Within DFT (r2SCAN), a (100) slab of Ba2Ag3Se2S2 (I4/mmm) (7.1 Å thick film) is found to have a work function φ of 4.75 eV.
Within DFT (r2SCAN), a (100) slab of Pd2PtGe2 (Cmc21) (5.7 Å thick film) is found to have a work function φ of 4.80 eV.
The (001) surface of Ni2HfSi (Pmma) (12.1 Å film) was studied in DFT (r2SCAN), where its work function φ equals 4.02 eV.
A (110) slab of ScHfRuCo (F-43m) (8.9 Å thick film) was studied in vdW-DF3-opt1, where its work function φ equals 4.36 eV.
A (100) slab of SrScPt2Zn (I-4m2) (6.3 Å thick film) was studied in hybrid DFT (HSE06), where its work function φ equals 3.46 eV.
A sheet of ZrNiBi (Cmcm) (2 layers) was studied in r2SCAN+D3(BJ), where its work function φ equals 4.20 eV.
Within DFT (LDA), a (001) slab of FePt2 (I4/mmm) (17.0 Å thick film) is found to have a work function φ of 5.31 eV.
Within DFT (r2SCAN), a (11-20) slab of Ti3CoS6 (R-3) (11.5 Å thick film) is found to have a work function φ of 5.37 eV.
A (100) slab of Mg3Ag2Ga9 (C2/m) (12.0 Å thick film) was studied in r2SCAN+SOC, where its work function φ equals 4.01 eV.
A thin film exposing the (010) face of Pd8AgZn2 (slab thickness of about 10 Å, indexed in the ordered cell, Pd atoms nearest the surface replaced with Pt) was studied in DFT (r2SCAN), where its work function φ equals 5.25 eV.
A (100) slab of Ta4Ir (I4/m) (10.7 Å thick film) was studied in DFT (r2SCAN), where its work function φ equals 3.83 eV.
A (110) slab of CrPd4 (I4/m) (4.3 Å thick film) was studied in hybrid DFT (HSE06) (remark: not the ground state), where its work function φ equals 4.60 eV.
Within HSE12, a thin film exposing the (110) face of V4WRu (~8 Å thick, outermost Ru replaced by Fe) is found to have a work function φ of 4.83 eV.
A (10-10) film of RhPdAs (about 11 Å thick (on the ordered crystal's own axes)) was studied in DFT (r2SCAN), where its work function φ equals 4.70 eV.
A thin film exposing the (001) face of Ba2Sr2Zn (slab thickness of about 13 Å, indexed in the ordered cell, Sr atoms nearest the surface replaced with Ca) was studied in hybrid DFT (HSE06), where its work function φ equals 2.74 eV.
Within DFT-PBEsol, the (11-20) surface of Zr2Zn2GaAl (P-6m2) (4.3 Å film) is found to have a work function φ of 4.38 eV.